compound; space group; method; stiffness coefficient c11 [GPa]; stiffness coefficient c12 [GPa]; stiffness coefficient c13 [GPa]; stiffness coefficient c33 [GPa]; stiffness coefficient c44 [GPa]; stiffness coefficient c14 [GPa]
Mn3CrS6; #148; DFT (r2SCAN); 112; 48.0; 36.7; 94.8; 23.8; -0.7